Calculated properties

formula, symmetry, case, theory, remark, result
"bare W(110) following sulfur adsorption, 14.2 × 10¹⁴ cm⁻² S added", -, "reaction H2S(g) → S(surface) + H2(g), surface unit cell of 0.85 nm²", RPBE//r2SCAN+rVV10, "r2SCAN+rVV10 missed its lab check; a rebuilt layer, which a real surface needn't reach", mean reaction energy (from zero up to this coverage) -1.28 eV
the gas-phase abstraction Al(CH3)3 + Br → Al(CH2)(CH3)2 + HBr, -, -, collision-limit rate theory on PW6B95-D3(BJ)//ωB97X-D3(BJ), "no saddle was found, and the real rate may be far lower; the pair may be trapped as a complex", "log10 of an upper bound on the rate constant in cm³ molecule⁻¹ s⁻¹ (100 °C, high-pressure limit) -14.4; log10 of an upper bound on the rate constant in cm³ molecule⁻¹ s⁻¹ (200 °C, high-pressure limit) -12.8; log10 of an upper bound on the rate constant in cm³ molecule⁻¹ s⁻¹ (300 °C, high-pressure limit) -11.8; log10 of an upper bound on the rate constant in cm³ molecule⁻¹ s⁻¹ (400 °C, high-pressure limit) -11.1"
polar orthorhombic (Pca21) ZrO2 with Zn on 3.12% of the cation sites and compensating vacancies on 1.56% of the O sites, -, "(001) film at +2% biaxial strain, one quasi-random Zr31ZnO63 cell, uniform polarization reversal with the polar and spacer layers swapping roles", HSE06 on r2SCAN+rVV10 geometries, "not checked against measurements; the path passes a structure below both polar states; may be too low, as this method's own top may lie elsewhere", switching barrier 8.6 meV per formula unit
Al on a Si site at the Si-terminated NiSi₂(111)/O-terminated α-quartz SiO₂(0001) coincidence interface, -, "solute replacing the most open Si atom, one per 0.88 nm², 7:4 surface-cell coincidence, 19.1° rotation, strain on SiO₂ 2.4% and 2.4%", DFT-r2SCAN, "not checked against measurements; an idealized interface, with no sites tried inside the SiO2; the partner has distorted", segregation energy from a substitutional site in bulk NiSi2 (negative if bound) 0.67 eV
freestanding (001)-oriented monoclinic ZrO₂ (P21/c) thin film with a thickness of 6 cation layers, -, "2×1 cell, bare faces, 2 indium in place of zirconium and 1 oxygen vacancy per 54 Å² cell, dopants in the first cation layer from the surface", r2SCAN on r2SCAN+rVV10 geometries, not checked against measurements, solution energy (taking up bixbyite In2O3 and giving off monoclinic ZrO2) 0.151 eV per In; change on doping in the vacuum-level step (face near the dopants minus far face) -0.55 eV
CoSi2, Fm-3m, "interstitial B, most stable site, B takes a site of Co and pushes that atom out, B next to 8 Si, host Co displaced off the lattice sites", DFT-r2SCAN, "rough, from a coarse k-mesh", relaxation volume -1.9 Å³
HCO adsorbed on Mo(321) precovered with 1.2 PhEt per nm², -, "1.67 nm² cell, PhEt: ethylbenzene", RPBE//rev-vdW-DF2, the same calculation in rev-vdW-DF2 missed its lab check on clean surfaces, "formation energy (against CH4(g), H2O(g) and H2(g)) 0.89 eV"
"bare α-quartz SiO2(0001), closed by siloxane bridges", -, "etch step (*O)2SiF2 + HF(g) + NH3(g) → (*O)SiF3 + *OH + NH3(g) (HF breaking the Si-O back bond, with NH3 as the proton's relay; once the site has reacted with 2 HF), 1.44 nm² cell", HSE06-D3(BJ)//r2SCAN+rVV10, r2SCAN+rVV10 missed its lab check on barriers; a barrierless path may exist; a higher saddle may lie on the way; the saddle covers only a later part of the step, activation barrier (from the start of the path) 0.33 eV; transition-state energy (relative to the separated reactants) -0.94 eV
bixbyite yttrium sesquioxide, -, "Fe-on-Y substitution (Fe(Y)), charge +1, spin 2, on the Y site with 6 O at a mean 2.28 Å, about Ci symmetry, nucleus: O with 1 Fe at 1.94 Å and 3 Y at 2.39 to 2.42 Å, 1.94 Å from the atom with the most spin, mean of 2 alike", r2SCAN on HSE06 geometries, -, quadrupole coupling eQVzz/h of ¹⁷O -5.12 MHz; net spin on the atom (in its Voronoi cell) 0.043 electrons
clean AlN(0001)-2×2 with Al adatoms, -, "neutral P atom on N's site, 1.00 nm² cell", r2SCAN+rVV10, "its k-points omit Γ, so the gap may be too wide", calculated gap of the thin slab with its surface states (with P in the second atomic layer) 1.18 eV
magnesium aluminium oxide spinel, Fd3̄m, Ta at an interstitial site (Taᵢ), r2SCAN with HSE06 band edges, a lower state may be missing, highest stable charge 5 e; lowest stable charge -1 e
reaction Al(CH₃)₂Cl* → Al(CH₃)₂* + Cl* on Al-terminated RuAl(100) precovered with 6.5 CH₃ per nm², -, 1.07 nm² surface supercell, RPBE//rev-vdW-DF2, "the saddle has no imaginary mode on a rigid slab; the layer rearranges into a higher form than its reference, and a lower one may exist", energy of the transition state relative to the gas-phase reactant 2.60 eV
WO₃(C₆H₄NO₂)(OH)²⁻ (aq), -, "distorted octahedral, singlet, ligand bound by 1 carboxyl O and 1 ring N; ligand, in any protonation state: picolinate", ωB97M-V/SMD//B3LYP-D4 with no outer waters, -, HOMO energy -9.412 eV; LUMO energy (may be a diffuse state) 0.376 eV; continuum solvation energy -902.0 kJ/mol; dipole moment (about the center of mass) 16.78 D
perovskite CaTiO₃ with 1 La and 1 Na both substituting for Ca per 8 formula units, -, "configuration: lowest-energy found, stress: none, space group: Pm, axes: pseudocubic (a ≤ b ≤ c)", PBEsol on r2SCAN+rVV10 geometries, not checked against measurements, mean Born effective charge of La along a 4.01 e; mean Born effective charge of La along b 3.80 e; mean Born effective charge of La along c 4.32 e; mean Born effective charge of Ti along a 6.95 e; mean Born effective charge of Ti along b 6.73 e; mean Born effective charge of Ti along c 6.67 e
tetragonal Ru₂Al₃, I4/mmm, "P at an interstitial site (Pᵢ), lowest-energy site, P coordinated by 2 Al and 4 Ru", DFT-r2SCAN, -, shortest P-Al distance 2.18 Å; shortest P-Ru distance 2.23 Å; distance of P from the nearest ideal Al site 1.54 Å
hafnium zirconate (HfZrO₄), Pc, "H-Sc pair (Hᵢ–Sc(Hf)), polar orthorhombic phase, Hf and Zr in alternate (001) planes, charge +1, spin 1/2, about C1 symmetry, nucleus: Hf with 7 O at 2.02 to 2.26 Å, 2.26 Å from the atom with the most spin", DFT-HSE06, -, net spin on the atom (in its Voronoi cell) -0.012 electrons; net p spin on the atom (in its PAW sphere) -0.001 electrons; net d spin on the atom (in its PAW sphere) -0.011 electrons